formula  symmetry  method  mean atomic volume [Å³/atom]
monoclinic ordered Si0.5Ge0.25Sn0.25  Cm  PBEsol  24.0